Simulation summary

| Crystal | Case | Theory | Remark | Result |
|---|---|---|---|---|
| (0001)-oriented α-Al₂O₃ with a hydroxylated surface, 15.3 bridge-bonded OH per nm² | reaction (O)2AlMe* + H2O → (O)2Al(OH)* + CH4 (co-reactant's ligand exchange; following O-H* + AlMe3 → O-AlMe2* + CH4 and then O-H* + O-AlMe2* → (O)2AlMe* + CH4; the grafted Al is bonded to one Al, two O and one OH of the surface), 1.37 nm² cell | r²SCAN+rVV10 | this method missed its lab check on barriers; a higher saddle may lie on the way | activation barrier (from the adsorbed state) 1.16 eV; transition-state energy (relative to the separated reactants) 0.48 eV; reverse barrier (from the adsorbed products) 1.61 eV |
| low-density amorphous InGaZnO₄ (5.24 g/cm³) | In atom (bonded to 4 O at 2.04 to 2.09 Å), defect-free, quenched sample 3 | r²SCAN with semicore states | such values missed their lab check, which had only other elements; a learned potential made the glass | quadrupole coupling C_Q of ¹¹⁵In 243 MHz |